Simulation summary

In2TiO5 (Pnma), interstitial In, in the growth that favours it most by r²SCAN with HSE06 band edges (remark: further charges may be stable) => formation energy with the Fermi level at midgap -0.44 eV
ZnGa3ON3 (#1), Al substituting for Zn, Wyckoff position 1a at (0.49, 0.5, 0.5), chemical potentials set by the host's decomposition phases by r²SCAN with HSE06 band edges (remark: further charges may be stable) => formation energy with the Fermi level at midgap 0.16 eV